Calculated properties

When the gallium-hydrogen pair (Ga_Al–H_i) in theta-alumina (charge 0, spin 1/2, on the Al site with 4 O at a mean 1.77 Å, about C1 symmetry, nucleus: O with 1 H at 1.49 Å and 3 Al at 1.79 to 1.93 Å, 1.49 Å from the atom with the most spin) is calculated with HSE06 hybrid DFT (remark: this charge is never the stable one), the ¹⁷O A_iso is -145 MHz, the ¹⁷O dipolar hyperfine coupling T (A∥ = a_iso + 2T) is -32.0 MHz, the ¹⁷O quadrupolar coupling constant CQ is 0.61 MHz, the asymmetry of the EFG tensor is 0.55, the integrated spin magnetization in the atom's Voronoi volume is 0.194 electrons and the net s-electron spin within the atom's projector augmented-wave sphere is 0.017 electrons.